First-principles data

compound  symmetry  method  volume [A^3/atom]
Fe4In2O9  R-3c, rhombohedral  r2SCAN+U  11.4
MgMo2O4  I-4m2  r²SCAN  10.7
NiAl2O5  C2/m  r2SCAN+U  9.7
MgMn2MoO6  Ibca  r2SCAN+U  11.1